Simulation summary

SrAgBiSe3 (010) surface in P21/m, 10.4 Å film by DFT-LDA (remark: doubtful: it includes the strain energy of another functional's geometry) => surface energy 0.61 J/m²
Cd2ZnSSe2 (110) surface in Cmc21, 18.6 Å film by GAM (remark: doubtful: it includes the strain energy of another functional's geometry) => surface energy 0.65 J/m²
MgSc3In2 (10-10) surface in P-3m1, 8.6 Å film by DFT (PBEsol) => surface energy 1.31 J/m²
Fe3PtNi2 (110) surface in P4/mmm, 3.6 Å film by SevenNet-0 (machine-learned potential) => surface energy 1.63 J/m²
HfMn4As2 (001) surface in P42/mnm, 9.4 Å film by r2SCAN meta-GGA (remark: doubtful: it includes the strain energy of another functional's geometry) => surface energy 1.25 J/m²
WCrB2 (110) surface in I41md, 5.3 Å film by DFT (PBEsol) => surface energy 3.18 J/m²
TaCo3 (0001) surface in P63/mmc, 4.1 Å film by DFT (PBEsol) => surface energy 2.84 J/m²
Ti2Nb3N5 (001) surface in C2/m, 14.5 Å film by r2SCAN+D3(BJ)-ATM => surface energy 2.23 J/m²